Formula, Space group, System, Theory, Remark, Result
calcium vanadium oxide (CaV4O6), Cmcm, "(130)-oriented surface, outermost layer a half-occupied layer of CaO, subsurface O", r2SCAN, -, tensile surface stress averaged over directions 2.2 N/m
Al0.125Sc1.875Te3, Fddd, substitutionally disordered alloy, r2SCAN+rVV10, -, mixing energy 7.4 meV/atom; interaction parameter 0.317 eV per shared site; density 5.28 g/cm³; volume above Vegard's law 0.2 %
CdGa4Sb4Se, R3m, self-trapped electron polaron, r2SCAN+rVV10, no self-trapped carrier was found, trapping energy 0.00 eV
DyMoO4Cl, C2/m, "O vacancy, Wyckoff site 4i, x = 0.46, y = 0, z = 0.2", r2SCAN with HSE06 band edges, further charges may be stable; 4f levels left out, transition level above valence band (+2/+1) 2.40 eV; transition level below conduction band (+2/+1) 1.40 eV; transition level above valence band (+1/0) 3.15 eV; transition level below conduction band (+1/0) 0.65 eV